Simulation summary

otherwise H-terminated Si(001)-(2×1), reaction Si3H8(g) → Si2H5* + SiH3* (dissociative adsorption) at the two atoms of one dimer (bare Si and bare Si), in-plane supercell area 2.36 nm² | transition-state theory on rev-vdW-DF2//r2SCAN+rVV10 (remark: r2SCAN+rVV10 missed its lab check on barriers; a lower path may exist) | log10 r (r in s⁻¹ per free site), from the gas phase at 1 Torr and 400 °C 0.2 | log10 r (r in s⁻¹ per free site), from the gas phase at 1 Torr and 600 °C 0.4 | log10 r (r in s⁻¹ per free site), from the gas phase at 1 Torr and 800 °C 0.5 | log10 r (r in s⁻¹ per free site), from the gas phase at 1 Torr and 1000 °C 0.6 | log10 of the rate constant in s⁻¹ from the adsorbed state at 400 °C 8.8 | log10 of the rate constant in s⁻¹ from the adsorbed state at 600 °C 9.8
an O vacancy with added S near the interface of amorphous HfO2 on amorphous InGaZn4O7, 0.2 Å into the amorphous HfO2 from interface 1 | HISS (remark: one site in one model; the defect moves or rebonds away from this site; a lower structure may be missing; not checked against measurements) | E_bind of S (isolated-atom reference, positive = stable against loss of the atom), E_F at the amorphous InGaZn4O7 CBM 2.16 eV
amorphous SiO2 with 4.1 OH per 100 Å² of surface, reaction [C2H3O2]* + HfI4 → I* + [C2H3O2]HfI3 at a full inhibitor layer of acetic acid (bound by AcOH + OH* → C2H3O2* + H2O; 3.4 per nm²), lateral cell area 1.45 nm², under 10 Pa of gas | transition-state theory on r2SCAN+rVV10 (remark: not checked against measurements; one patch of a glass that a learned potential made; the slab has a lower form; with estimated vibrations) | log10 of the net turnover frequency in s⁻¹ at 150 °C, neglecting competing reactions -11.2 | log10 of the net turnover frequency in s⁻¹ at 250 °C, neglecting competing reactions -6.8 | log10 of the net turnover frequency in s⁻¹ at 350 °C, neglecting competing reactions -5.4
surface step SiH3OC(CH3)(CHC(CH3)(O))* → SiH2OC(CH3)(CHC(CH3)(O))* + H* on the Cu(111) surface | harmonic transition-state theory on RPBE//rev-vdW-DF2 (remark: it probably has a faster way to split) | base-10 logarithm of the per-site reverse rate constant in s⁻¹ at 300 °C and unit coverages 7.7 | log₁₀ of the surface reaction probability per collision from the gas phase at 300 °C -13.0
gas-phase dissociative ionization e⁻ + TaCl4(NEt2) → TaCl4⁺ + NEt2 + 2 e⁻ | r2SCAN-D4//ωB97X-D3(BJ) (remark: not checked against measurements) | thermochemical threshold at 0 K 10.20 eV
the gas-phase dissociative ionization e⁻ + CoI(CO)3 → Co(CO)3⁺ + I + 2 e⁻ | r2SCAN-D4//ωB97X-D3(BJ) (remark: not checked against measurements; a ground state's spin is unsure) | thermochemical threshold at 0 K 10.10 eV
Pd2Si [P-62m], diffusion of interstitial hydrogen, quantum tunneling not included, direction of highest diffusivity, lying in the (001) plane | PBEsol + harmonic transition-state theory on rescaled r2SCAN geometries and vibrations (remark: not checked against measurements) | common logarithm of the diffusion constant in m² s⁻¹ at 100 °C -8.9 | common logarithm of the diffusion constant in m² s⁻¹ at 400 °C -8.1 | common logarithm of the diffusion constant in m² s⁻¹ at 800 °C -7.8 | Arrhenius activation energy E_a of diffusion at 400 °C 0.13 eV | log₁₀[D₀/(m² s⁻¹)] at 400 °C -7.2
TiN [Fm-3m], suspended 0.75 nm diameter [110]-oriented nanowire, 14 atoms/cell, cell formula Ti7N7, 300 K, I ∥ wire axis | RPBE on rescaled r2SCAN geometries (remark: not checked against measurements) | Sharvin conductance 2.42 G₀ | ballistic conductance per unit area 0.415 ×10¹⁵ S/m² | conductance per unit cross section relative to bulk in the ballistic limit 0.337 | bulk-normalized conductivity (CRTA, same τ as bulk) 0.180 | relative contribution of the majority spin channel to the total ballistic conductance 59 %
gaseous TeI | PBE0-D3(BJ) (remark: spin-orbit coupling is treated only roughly) | molecular dipole 0.36 D | orbital energy of the HOMO -6.23 eV | calculated E_LUMO − E_HOMO 1.95 eV | ZPE 1.3 kJ/mol | S°(298 K) 272 J/(mol K) | harmonic ν̃ of the most intense IR band 225 cm^-1
gas-phase dissociation Ga(NEt2)2 → Ga(NEt2) + NEt2 | PBE0-D3(BJ)//ωB97X-D3(BJ) (remark: not checked against measurements) | ΔE_diss(0 K) 0.98 eV
a-InGaZnO4 cooled at a rate of 3 × 10¹² K/s, Zn atom (bonded to 3 O; to 4 O without the defect; 1.77 Å from the defect) at an O vacancy (charge 0; the missing O was bonded to 1 Ga and 3 Zn; nearest metals Ga at 1.6 Å, Zn at 1.8 Å, Zn at 1.8 Å, Zn at 3.1 Å and Ga at 3.4 Å) | HSE06 on r2SCAN geometries (remark: such values missed their lab check; a learned potential made the glass) | ⁶⁷Zn quadrupole coupling C_Q (eQV_zz/h) 21.3 MHz
Ni5Al3 [Cmmm], 0.2 at.% off stoichiometry on the Ni-rich side, lattice constants a < b | r2SCAN + transition-state theory with r2SCAN vibrations (remark: this method missed its lab check on diffusion in compounds; a lower path may exist) | diffusion activation energy Q in the c direction at 300 °C for net transport of entire formula units (not tracer diffusion) 3.15 eV | base-10 logarithm of the formula-unit diffusion coefficient for net, non-tracer transport parallel to c, in cm²/s, at 100 °C -42.7 | base-10 logarithm of the formula-unit diffusion coefficient for net, non-tracer transport parallel to c, in cm²/s, at 300 °C -28.3 | base-10 logarithm of the formula-unit diffusion coefficient for net, non-tracer transport parallel to c, in cm²/s, at 400 °C -24.1 | pre-exponential factor of the net-transport (non-tracer) diffusion coefficient of whole formula units along the c axis 0.3 cm²/s | c-axis activation volume for net diffusive transport of whole formula units (not tracer diffusion) 0.86 atomic volumes
gaseous Ir(iPr-amd)(CO)2⁻, doublet, anion of: dicarbonyl(N,N'-diisopropylacetamidinato)iridium | ωB97X-D3(BJ) | distance from the Ir centre to the nearest ligand N atom 2.182 Å | longest centre–ligand distance r_max(Ir–N) 2.197 Å | Ir–C interatomic distance (central atom to ligand) 1.834 Å | ∠C–Ir–C 96 deg | θ_min(C–Ir–N) 105 deg | θ_max(C–Ir–N) 155 deg
gas-phase reaction SnCl4 → SnCl3 + Cl | PBE0-D3(BJ) | R(Sn-Cl_LG) in the reactant, LG = leaving group 2.290 Å | total Wiberg-Mayer bond index to the leaving ligand 0.85 | inverse compliance constant of the breaking bond 251 N/m | QTAIM charge of the leaving ligand in the reactant -0.52 e | unrelaxed electronic dissociation energy 350 kJ/mol
gas-phase dissociative electron attachment e⁻ + IrCp(C2Me2) → Ir(C2Me2)⁻ + Cp, C2Me2: 2-butyne | ωB97M-V//ωB97X-D3(BJ) (remark: not checked against measurements; a ground state's spin is unsure) | thermochemical threshold at 0 K 4.33 eV
transition state of the gas-phase abstraction WH2Cp2 + Cl → WHCp2 + HCl, via the spin-doublet route | ωB97X-D3(BJ) | breaking W–H bond length 1.84 Å | Mayer bond order (MBO) of the W–H bond being broken 0.48 | Cl···H separation in the nascent bond 1.66 Å | Mayer bond order (MBO) of the Cl–H bond being formed 0.38
Ag [Fm-3m], free-standing 1.55 nm diameter [100] nanowire, 45 atoms per repeat | r2SCAN meta-GGA (remark: this method missed its lab check on elements' work functions) | work function 4.15 eV
non-crystalline In–Ga–Zn oxide with [In]:[Ga]:[Zn] = 4:1:1, In atom (bonded to 5 O at 2.07 to 2.26 Å), quenched structure 4, no defects | r2SCAN meta-GGA (remark: such values missed their lab check, which had only other elements; a learned potential made the glass) | C_Q (e²qQ/h) of ¹¹⁵In -194 MHz | η_Q 0.77
the gas-phase addition WO2Cl2 + HCHO → W(HCOO)(OH)Cl2 | r2SCAN-D4//ωB97X-D3(BJ) (remark: not checked against measurements; strong spin-orbit coupling is left out) | ΔH_TS (298 K, singlet, step 1 of 2, vs. separated reactants) 24.1 kJ/mol
the gas-phase reaction AlH2(EtCp) → AlH + EtCpH, EtCpH: 1-ethylcyclopentadiene | PBE0-D3(BJ) (remark: a bond opens before this saddle, over an unknown barrier) | imaginary frequency of the transition state (magnitude) 497 cm^-1 | breaking Al-H bond distance at the TS 1.844 Å | breaking Al-C bond distance at the TS 2.63 Å | d(C–H) at the transition state for the incipient bond 1.313 Å
B-Ta2O5 [C2/c], Mo on Ta's site | HSE06 hybrid DFT (remark: not converged with the cell's size; less sure for a partly filled d or f shell; a charge may not be stable; the host's gap is unsure) | (-3/-2) triple acceptor level above the valence band 4.70 eV | (-3/-2) triple acceptor level below the conduction band 0.06 eV
gas-phase dissociation InCl2(dmp)⁻ → InCl2⁻ + dmp, dmp: 3-dimethylaminopropyl | ωB97M-V//ωB97X-D3(BJ) (remark: not checked against measurements) | ΔE_diss(0 K) 0.94 eV
a shorted capacitor of monoclinic (P21/c) ZrO2 (001) between Si-ended CoSi2(001) electrodes, 8 cation planes thick, clamped to the polar phase's lattice, twofold axis a along the polar phase's long axis, fluorite-type CoSi2 strained to fit the film, abrupt single-domain model | PBEsol on r2SCAN+rVV10 geometries (remark: not checked against measurements) | electric field across the film thickness (magnitude) 0.0 MV/cm
Ga-Zn-O in the amorphous phase (Ga:Zn at. ratio 1:5), Zn atom (with a share of the trapped electrons; neighbours O at 1.96 and 2.07 Å; nearest metal Zn at 2.41 Å; 3.46 Å from the defect) at interstitial H (charge -1; as a hydroxyl; nearest metals Zn at 2.5 Å, Zn at 2.5 Å, Zn at 2.6 Å, Zn at 2.6 Å and Zn at 3.1 Å) | HSE06 on r2SCAN geometries (remark: such values missed their lab check; a learned potential made the glass; metals trap two of the electrons, and in HSE06 such forms are almost never as stable as charge +1; includes a lasting rearrangement of the glass) | ⁶⁷Zn quadrupole coupling C_Q (eQV_zz/h) 40.2 MHz | η_Q 0.55